Simulation summary

monoclinic Cu₂GeS₃ by DFT (PBEsol) (remark: doubtful: it relaxed to a cell whose proportions differ from the given one's by over 8%) → onset of strong absorption (10 per μm) 1.026 eV, reflectance at 589 nm 31.12 %, refractive index at 589 nm 3.097, extinction coefficient at 589 nm 1.096, refractive index at 193 nm 2.210, extinction coefficient at 193 nm 1.720
Nb₃TaK₄N₈ [P-4, no. 81] by LAK → onset of strong absorption (10 per μm) 3.023 eV, reflectance at 589 nm 20.45 %, refractive index at 589 nm 2.651, extinction coefficient at 589 nm 0.000, refractive index at 193 nm 2.182, extinction coefficient at 193 nm 1.125
Cd₅S₄Se [I4/m, no. 87], uniaxial strain ε = -1% along [001] by hybrid DFT (HSE06) → onset of strong absorption (10 per μm) 3.208 eV, reflectance at 589 nm 24.68 %, refractive index at 589 nm 2.975, extinction coefficient at 589 nm 0.004, refractive index at 193 nm 1.671, extinction coefficient at 193 nm 2.021
CdPb₃Se₄ [Amm2, no. 38] by TASK → onset of strong absorption (10 per μm) 2.368 eV, reflectance at 589 nm 35.33 %, refractive index at 589 nm 3.928, refractive index at 193 nm 1.139, extinction coefficient at 193 nm 1.938
ZrSeTe [I2₁2₁2₁, no. 24], uniaxial strain ε = +1% along [010] by GW (G0W0@HSE06) → onset of strong absorption (10 per μm) 2.792 eV, reflectance at 589 nm 21.91 %, refractive index at 589 nm 2.760, extinction coefficient at 589 nm 0.000, refractive index at 193 nm 1.467, extinction coefficient at 193 nm 1.499
CsFeO6I [P312], at 5 GPa by rMGGAC → onset of strong absorption (10 per μm) 2.794 eV, reflectance at 589 nm 14.17 %, refractive index at 589 nm 2.207, extinction coefficient at 589 nm 0.000, refractive index at 193 nm 1.435, extinction coefficient at 193 nm 0.790
AgGaSO [Pc], P1 order with 50% unlike pairs by TASK → onset of strong absorption (10 per μm) 3.273 eV, reflectance at 589 nm 16.48 %, refractive index at 589 nm 2.366, refractive index at 193 nm 2.305, extinction coefficient at 193 nm 1.068
antifluorite Mg₂Ge, uniaxial strain ε = +1% along [001] by DFT (PBEsol) → onset of strong absorption (10 per μm) 1.681 eV, reflectance at 589 nm 52.55 %, refractive index at 589 nm 5.871, extinction coefficient at 589 nm 1.510, refractive index at 193 nm 0.419, extinction coefficient at 193 nm 2.100; vs lab value: unstrained Mg2Ge (Fm-3m): refractive index = 3.9 (at 550 nm, approximate value)
Al₅Ga₃PAs₇ [Pm, no. 6] by DFT (PBEsol) → onset of strong absorption (10 per μm) 2.256 eV, reflectance at 589 nm 36.88 %, refractive index at 589 nm 4.069, extinction coefficient at 589 nm 0.297, refractive index at 193 nm 1.144, extinction coefficient at 193 nm 2.605
Pb₂SrTe₃ [P-3m1, no. 164] by MN15-L → onset of strong absorption (10 per μm) 2.162 eV, reflectance at 589 nm 43.33 %, refractive index at 589 nm 4.827, extinction coefficient at 589 nm 0.338, refractive index at 193 nm 1.120, extinction coefficient at 193 nm 1.521
TaLi₇O₆ [R3, no. 146], [0001], [11-20] shear strain component = +0.75% by DSH → onset of strong absorption (10 per μm) 8.031 eV, reflectance at 589 nm 6.828 %, refractive index at 589 nm 1.708, extinction coefficient at 589 nm 0.000, refractive index at 193 nm 1.944, extinction coefficient at 193 nm 0.000
γ-Si₃N₄ [Fd-3m, no. 227], (111) plane strained biaxially by +3% by DD-RSH-CAM → onset of strong absorption (10 per μm) 7.242 eV, reflectance at 589 nm 13.32 %, refractive index at 589 nm 2.150, extinction coefficient at 589 nm 0.000, refractive index at 193 nm 2.538, extinction coefficient at 193 nm 0.035; vs lab value: unstrained Si3N4 (amorphous): refractive index = 2.05 (infrared)
Hf₂TeSeH₂Br₂ [Pm, no. 6] by GW (G0W0@r²SCAN) → onset of strong absorption (10 per μm) 3.030 eV, reflectance at 589 nm 23.87 %, refractive index at 589 nm 2.910, extinction coefficient at 589 nm 0.000, refractive index at 193 nm 2.448, extinction coefficient at 193 nm 1.979
In3GaP3As [Cm], on the lattice of In3GaP3Sb by DFT (r2SCAN) → onset of strong absorption (10 per μm) 1.975 eV, reflectance at 589 nm 37.01 %, refractive index at 589 nm 3.991, extinction coefficient at 589 nm 0.660, refractive index at 193 nm 1.243, extinction coefficient at 193 nm 2.496
Zn₆SnS₇ [R3m, no. 160] by DFT (PBEsol) → onset of strong absorption (10 per μm) 2.778 eV, reflectance at 589 nm 25.45 %, refractive index at 589 nm 3.009, extinction coefficient at 589 nm 0.272, refractive index at 193 nm 2.176, extinction coefficient at 193 nm 2.199
YbTlF₃ [Pm-3m, no. 221] by HLE17 → onset of strong absorption (10 per μm) 5.998 eV, reflectance at 589 nm 5.825 %, refractive index at 589 nm 1.636, extinction coefficient at 589 nm 0.000, refractive index at 193 nm 2.194, extinction coefficient at 193 nm 0.339